Computed values

a short-circuited Au(001)/BaTiO₃(001)/Au(001) capacitor with a tetragonal P4mm film (17 cation planes thick, ending in TiO2, fcc Au strained to fit the film, abrupt single-domain model) was studied in r²SCAN+rVV10 (remark: not checked against measurements; sensitive to the k-mesh; carriers spilled into the film in r2SCAN+rVV10, so barriers and fields reflect a pinned band edge, not the interface), where its electric displacement at the centre of the film equals 19.7 μC/cm².
Within r²SCAN+rVV10, a (001)-oriented SrRuO₃/P4mm-PbTiO₃/SrRuO₃ heterostructure with SrO-terminated electrodes under short-circuit boundary conditions (thickness 17 cation planes, terminated by TiO₂, in-plane biaxial strain -1%, SrRuO₃ in the cubic perovskite structure strained to match the ferroelectric, abrupt junctions, single-domain state) (remark: not checked against measurements; sensitive to spin; carriers spilled into the film in r2SCAN+rVV10, so barriers and fields reflect a pinned band edge, not the interface) is found to have an electric displacement at the centre of the film of 52.7 μC/cm².